Computed values

Task: estimate the RPBE ΔSCF on r²SCAN+rVV10 geometries result for a surface Co atom (bonded to 9 Co, and to Hf of the adsorbate; 0.1 Å below the adsorbate-free surface's top heavy atom; one of 2 alike) beside intact adsorbed HfF4 on uncovered (0001) face of cobalt (adsorption density 1.19 nm⁻²) (remark: its lab check passed, but had no case like this; its calibration, in a metal, may not carry over; about the mean of a spin-split line).
Answer: Co 2p3/2 core-level binding energy relative to E_F (calibrated against one experimental peak) 778.16 eV